crystal	space group	case	functional	remark	result
(11-20)-oriented Ag2LiCl2Br surface	P3m1	7.7 Å thick film	PBEsol	-	mean NN distance 2.435 Å; slab thickness d between the centres of the outermost atoms 7.735 Å; separation of the closest pair of atoms 2.267 Å
(100)-oriented Co2NiSi6 surface	I4/mmm	7.6 Å thick film	PBE	-	surface energy σ 1.6 J m⁻²
(0001)-oriented NaMo3Se3 surface	P63/m	4.5 Å thick film	PW91	doubtful	electron work function 4.0 eV
(001)-oriented CoSbS surface	P213	5.8 Å thick film	PET-OMat-S (machine-learned potential)	-	surface energy σ 0.7 J m⁻²